BaZnSb2 in P4/nmm / HSE06 / average volume per atom: 30.3 Å^3/atom
CeCo2Al3 in P6/mmm / PBEsol / bulk modulus B0: 127 GPa